First-principles data

NH$_{3}$(a) → NH$_{2}$(a) + H(a) on the Ru(0001) facet by RPBE//rev-vdW-DF2 (remark: not checked against measurements) → reaction energy (each species adsorbed separately) -0.01 eV